Simulation summary

HfZr3Nb2N6 in P-6m2 by PET-MAD-S 1.6 (machine-learned potential) -> mean atomic volume 11.5 Å^3/atom